Computed values

Crystal	System	Theory	Remark	0 K thermochemical limit for the reaction [eV]
the gas-phase dissociative ionization e⁻ + VEt3(OH) → VEt2(OH)⁺ (rearranged) + C2H5 + 2 e⁻	-	PBE0-D3(BJ)//ωB97X-D3(BJ)	not checked against measurements	8.39
the gas-phase dissociative ionization e⁻ + YH(OiPr)2 → YH(OiPr)⁺ + OiPr + 2 e⁻	-	B2GP-PLYP-D3(BJ)//ωB97X-D3(BJ)	not checked against measurements	10.68
gas-phase dissociative electron attachment e⁻ + Cr(CO)4(PMe3) → Cr(CO)4⁻ + PMe3	-	B2GP-PLYP-D3(BJ)//ωB97X-D3(BJ)	not checked against measurements; spin-contaminated	0.58
the gas-phase dissociative electron attachment e⁻ + Se(OH)(OtBu) → Se(OH) + OtBu⁻	-	B2GP-PLYP-D3(BJ)//ωB97X-D3(BJ)	not checked against measurements	0.71
gas-phase dissociative electron attachment e⁻ + TeMe(OSiMe3) → Te(OSiMe3) + CH3⁻	-	B2GP-PLYP-D3(BJ)//ωB97X-D3(BJ)	not checked against measurements	2.22
gas-phase ion-pair formation e⁻ + BMe2(CH2tBu) → BMe2⁺ + CH2tBu⁻ + e⁻	-	CCSD(T)//ωB97X-D3(BJ)	not checked against measurements	10.17
the gas-phase dissociative ionization e⁻ + Sc(NH2)(OEt)2 → Sc(OEt)2⁺ + NH2 + 2 e⁻	-	CCSD(T)//ωB97X-D3(BJ)	not checked against measurements	9.94
the gas-phase dissociative ionization e⁻ + AsH(OiPr)2 → As(OiPr)2⁺ + H + 2 e⁻	-	r2SCAN-D4//ωB97X-D3(BJ)	not checked against measurements	9.36
gas-phase dissociative ionization e⁻ + BCl2(NEt2) → BCl(NEt2)⁺ + Cl + 2 e⁻	-	CCSD(T)//ωB97X-D3(BJ)	not checked against measurements	11.31
gas-phase dissociative ionization e⁻ + CoCp(CO)(CNMe) → Co(CO)(CNMe) + Cp⁺ + 2 e⁻	CNMe: methyl isocyanide	B2GP-PLYP-D3(BJ)//ωB97X-D3(BJ)	not checked against measurements; spin-contaminated	11.75
the gas-phase dissociative ionization e⁻ + V(NMe2)2 → V(NMe2) + NMe2⁺ (rearranged) + 2 e⁻	-	B2GP-PLYP-D3(BJ)//ωB97X-D3(BJ)	not checked against measurements	9.01
gas-phase dissociative electron attachment e⁻ + La(OEt)3 → La(OEt)2⁻ + OEt	-	ωB97M-V//ωB97X-D3(BJ)	not checked against measurements; a structure keeps a stray imaginary mode	4.00
gas-phase dissociative ionization e⁻ + SnCl3(OMe) → SnCl2(OMe) + Cl⁺ + 2 e⁻	-	CCSD(T)//ωB97X-D3(BJ)	not checked against measurements	16.54
the gas-phase ion-pair formation e⁻ + GeMe(OMe)2 → Ge(OMe)2⁺ (rearranged) + CH3⁻ + e⁻	-	CCSD(T)//ωB97X-D3(BJ)	not checked against measurements	9.92
the gas-phase dissociative ionization e⁻ + SiCl2(SMe) → SiCl2 + SMe⁺ (rearranged) + 2 e⁻	-	PBE0-D3(BJ)//ωB97X-D3(BJ)	not checked against measurements	10.08
gas-phase ion-pair formation e⁻ + BMe2(NiPr2) → BMe(NiPr2)⁺ + CH3⁻ + e⁻	-	r2SCAN-D4//ωB97X-D3(BJ)	not checked against measurements	9.27
gas-phase dissociative electron attachment e⁻ + Ru(CO)2(tBu-dad) → Ru(CO)(tBu-dad)⁻ + CO	tBu-dad: 1,4-di-tert-butyl-1,4-diazabutadiene	ωB97M-V//ωB97X-D3(BJ)	not checked against measurements; a ground state's spin is unsure	0.88
gas-phase dissociative electron attachment e⁻ + WO2(NEt2)2 → WO2(NEt2) + NEt2⁻	-	ωB97M-V//ωB97X-D3(BJ)	not checked against measurements	3.16
the gas-phase ion-pair formation e⁻ + Fe(CO)4(PF3) → Fe(CO)4⁺ + PF3⁻ + e⁻	-	B2GP-PLYP-D3(BJ)//ωB97X-D3(BJ)	not checked against measurements; the double hybrid and the other functionals disagree; a ground state's spin is unsure	11.32
gas-phase dissociative electron attachment e⁻ + ZrCl4(NCMe) → ZrCl3(NCMe) + Cl⁻	NCMe: acetonitrile	ωB97M-V//ωB97X-D3(BJ)	not checked against measurements	0.93
gas-phase dissociative electron attachment e⁻ + P(NHMe)3 → P(NHMe)2 + NHMe⁻	-	CCSD(T)//ωB97X-D3(BJ)	not checked against measurements	2.87
the gas-phase dissociative ionization e⁻ + Mg(SiMe3)Cl → Mg(SiMe3)⁺ + Cl + 2 e⁻	-	CCSD(T)//ωB97X-D3(BJ)	not checked against measurements	10.69
gas-phase dissociative ionization e⁻ + Mn(MeCp)(CO) → Mn(CO) + MeCp⁺ + 2 e⁻	-	CCSD(T)//ωB97X-D3(BJ)	not checked against measurements; spin-contaminated; a ground state's spin is unsure; a ligand is only loosely held, with no true bond	11.01
the gas-phase dissociative electron attachment e⁻ + W(C2Me2)(CO)5 → W(C2Me2)(CO)4⁻ + CO	C2Me2: 2-butyne	B2GP-PLYP-D3(BJ)//ωB97X-D3(BJ)	not checked against measurements	0.06